PBEsol on HSE06 geometries gives Cl incorporated on the O sublattice neighboring C incorporated on the O sublattice in monoclinic ZrO2 (charge 0, spin 1/2, on the O site with 4 Zr at a mean 2.21 Å and the O site with 3 Zr at a mean 2.09 Å, about C1 symmetry, nucleus: Zr with 5 O at 2.06 to 2.26 Å, 1 C at 2.31 Å and 1 Cl at 2.43 Å, 2.31 Å from the atom with the most spin) (remark: this charge is never the stable one; the isotropic part is numerically unsure by about 3 MHz; the isotropic part lacks core polarization) a ⁹¹Zr isotropic hyperfine coupling constant of -6.93 MHz.
DFT-HSE06 predicts that an interstitial H atom neighboring La incorporated on the Hf sublattice in HfZrO4 [No. 7] (polar orthorhombic phase, Hf and Zr in alternate (001) planes, charge +1, spin 1/2, about C1 symmetry, nucleus: Zr with 7 O at 2.02 to 2.30 Å, 4.01 Å from the atom with the most spin) (remark: a lower, rearranged state exists; the isotropic part is numerically unsure by about 3 MHz; the isotropic part lacks core polarization) has a ⁹¹Zr isotropic hyperfine coupling constant of -14.7 MHz.